DFT results

* α-Al2O3 (R-3c), Ga on Al's site next to La on Al's site, in its lowest form at each charge: DFT-HSE06 (remark: its two charges lie on unlike sites or axes; it may have changed its form; not checked against measurements) (0/-2) charge transition level above the VBM at -2% biaxial strain in the (001) plane 7.497 eV